According to r2SCAN meta-GGA, NiPY [P63/mmc, no. 194] has a heat of formation of -1.33 eV per atom.

At the r2SCAN meta-GGA level, CdO6Ra2Re [Fm-3m, no. 225] shows a heat of formation of -2.27 eV per atom.

According to r2SCAN meta-GGA, C2O6ScTl [C2/c, no. 15] has a heat of formation of -2.03 eV per atom.

At the r2SCAN meta-GGA level, MoO5Pa [C2/c, no. 15] shows a heat of formation of -2.93 eV per atom.